## Sn2InSbTe5 (Cmc21)
rVV10 results
ΔHf: -0.2 eV atom⁻¹

## ZrNiBi (Cmcm)
r²SCAN+rVV10 results
ΔHf: -0.4 eV atom⁻¹